Q: What does r²SCAN+rVV10 give for P63/mmc LiO(10-10) on I4/mmm Ba2ZrO4(001)?
A: The work of separation is 0.74 J/m², the shortest distance across is 1.78 Å and the interface dipole is -0.52 eV.

Q: What does r²SCAN+rVV10 give for a film of InSe(0001) (P-6m2) on CaS(100) (Fm-3m)?
A: The work of separation is 0.27 J/m², the shortest distance across is 3.44 Å and the interface dipole is 0.18 eV.

Q: What does r²SCAN+rVV10 give for Fm-3m ScSe(100) on P4/nmm ThOS(001) (remark: this method failed a lab check: work of separation)?
A: The work of separation is 1.50 J/m².

Q: What does r²SCAN+rVV10 give for scheelite-structured CaMoO4(112) covered by Pb(111) (remark: this method failed a lab check: a work of adhesion's change between two substrates)?
A: The work of separation is 0.38 J/m², the work of adhesion (at most twice the metal's surface energy) is 0.38 J/m² and the contact angle is 101 degrees.